optB88-vdW predicts that Br₆Ca₂Sr (P3̄1m) has a calculated density of 3.51 g/cc.
r2SCAN+rVV10 predicts that MoOI3 (P42/mnm) has a calculated density of 5.61 g/cc and a cohesive energy per atom of 3.42 eV per atom.
r²SCAN gives Ba₅BiGe₂ (I4/mcm) a calculated density of 5.38 g/cc, a cohesive energy per atom of 3.36 eV per atom and an electronic density of states at the Fermi level N(EF) of 0.029 per eV per atom.
r²SCAN predicts that AlCaN (P4/nmm) has a calculated density of 2.81 g/cc, an energy relative to the most stable decomposition products of 164 meV/atom, a cohesive energy per atom of 4.43 eV per atom and an electronic density of states at the Fermi level N(EF) of 0.13 per eV per atom.